Computed values

[r²SCAN+rVV10 on r²SCAN geometries] Ir (Fm-3m), (111) cleavage with La replacing Ir atoms at the fracture plane, La coverage 3.91 atoms nm⁻² or 1 per 4 primitive 1×1 cells, no net cell charge, cleavage through a 2.22 Å interlayer gap (remark: the same calculation in r2SCAN missed its lab check; r2SCAN probably overstates the clean faces' magnetism): E_seg per La atom (bulk → relaxed cleavage surface, negative values weaken cohesion) = -4.31 eV, relative change in relaxed cleavage energy compared with the pristine crystal = -45.7 %